## LaRhSn5 (P4/mmm), 119Sn Mössbauer spectroscopy
r²SCAN results
⟨δ⟩ relative to CaSnO3 or SnO2: 2.29 mm/s